[PBEsol] hydroxylated α-cristobalite SiO₂(101) (single silanols, 4.9 OH/nm²), band of the symmetric C-H stretch of CH3 bonded to Si (2 modes per cell) at the reacting site after the step O-H* + SiMe3(NC4H8) → O-SiMe2(NC4H8)* + CH4, slab model with a cell area of 1.6 nm² (remark: not checked against measurements; the product may have lower forms; rough, from few k-points): sum of the two in-plane components of the infrared intensity per cell = 2.9 km/mol